Calculated properties

crystal & space group & case & method & remark & result \\
\hline
alpha-quartz silicon(IV) oxide & P3221 & interstitial F atom neighboring O-site N, charge +1, spin 1/2, about C1 symmetry, nucleus: O with 2 Si at 1.58 to 1.64 Å, 2.63 Å from the atom with the most spin & r2SCAN on HSE06 geometries & in a test radical the isotropic part was over 25% off the all-electron value & isotropic part of the ¹⁷O hyperfine tensor -5.97 MHz; b(¹⁷O) in A∥ = a + 2b -4.87 MHz \\
m-HfO2 (010) slab in vacuum (P21/c, 6 cation layers) & - & with 1 adsorbed NH3 per face in a 26 Å² surface unit cell & r2SCAN+rVV10 & not checked against measurements & mean bond length in cation plane 1 from each surface, averaged over both sides 2.127 Å; mean bond length in cation plane 2 from each surface, averaged over both sides 2.124 Å; mean bond length in cation plane 3 from each surface, averaged over both sides 2.127 Å \\
indium gallium zinc oxide & P2/m & O interstitial neighboring Ga-site Al, Ga and Zn ordered in rows, charge 0, Cs symmetry, local vibrational mode: the highest of 2, mainly a stretch of O-O & RPBE at r2SCAN's lattice & its lab check passed, but had no case like this & vibrational frequency in the harmonic approximation 954 cm⁻¹ \\
bare W(110) & - & reaction Si(nBu)(OH)3 → C4H11O3Si* + H* (by O-H scission; Si(nBu)(OH)3 = butyltrihydroxysilane), 1.13 nm² cell & optB88-vdW//r2SCAN+rVV10 & not checked against measurements & ΔE, separated reactants → adsorbed products, annealed surface -3.10 eV \\
the reaction Hacac* → acac* + H* on Al/Co-terminated CoAl(110) & - & Hacac: acetylacetone (enol), acac: acetylacetonate & rev-vdW-DF2 & - & O-H separation at the saddle point for the dissociating bond 1.25 Å; imaginary frequency of the transition state (magnitude, rigid slab) 1230 cm⁻¹; net atomic Bader charges summed over the adsorbate in the transition state -1.63 e; ZPE difference between transition state and initial state -0.17 eV \\
greenockite (cadmium monosulfide) & - & Cd-site Ag, using elemental reference phases for the atomic chemical potentials & rev-vdW-DF2 with HSE06 band edges & not checked against measurements & formation energy (EF = Eg/2) 1.88 eV; q minimizing the formation energy E_f(q) at EF = Eg/2 above the VBM -1 e \\
substitutional F at the O site in a-InGaZnO with In:Ga:Zn = 1:2:1 & - & on a threefold O site with Ga (1.84, 1.87 Å) and Zn (2.33 Å) neighbors in the defect-free host, Fermi energy at the conduction band edge, with respect to ½F2 and ½O2 & HISS & a learned potential made the glass; not checked against measurements; one site in one model; includes a lasting rearrangement of the glass & formation energy in charge state -1 0.15 eV \\
the gas-phase addition MoO2Br2 + HCl → MoO(OH)Br2Cl & - & - & ωB97M-V//ωB97X-D3(BJ) & not checked against measurements; part of the path wasn't followed, so the barrier may be higher & activation enthalpy at 298 K relative to the separated reactants on the singlet surface 64.2 kJ mol⁻¹ \\